DFT results

amorphous phase of In-Ga-Zn-O with 1:3:6 cation stoichiometry, O atom (bonded to 1 Ga and 3 Zn; 2.86 Å from the defect) at an O vacancy holding one H (charge -1; as H on metal; the missing O was bonded to 1 Ga and 2 Zn; nearest metals Ga at 1.8 Å, Zn at 1.9 Å, Zn at 2.5 Å, Ga at 2.9 Å and Zn at 3.4 Å)
functional: r²SCAN
remark: such values missed their lab check; a learned potential made the glass; it may ionize in a larger cell; metals trap two of the electrons, and in HSE06 such forms are almost never as stable as charge +1
oxygen-17 quadrupolar coupling C_Q: -1.97 MHz
electric field gradient asymmetry parameter: 0.79